Mn6Ga2SnSi3 [Cmmm] by PBEsol → average distance from Sn to its 12 nearest neighbors 2.733 Å
Mn6GaSn2Si3 [Cmmm] by PBEsol → average distance from Sn to its 12 nearest neighbors 2.780 Å